First-principles data

Compound  Symmetry  Functional  Remark  Result
orthorhombic barium metaniobate  C222_1  DFT-r2SCAN  signs depend on the cell's orientation  Pockels coefficient r63 -12.3 pm/V; Pockels coefficient r52 -2.31 pm/V; Pockels coefficient r41 -0.11 pm/V
thallous molybdate (Tl2MoO4)  C2  DFT-r2SCAN  signs depend on the cell's orientation  Pockels coefficient r52 0.67 pm/V; Pockels coefficient r41 0.51 pm/V